{"compound": "tetragonal YSiO", "space_group": "P4/nmm, tetragonal", "method": "r²SCAN", "magnetic moment [μB per atom]": 0.00}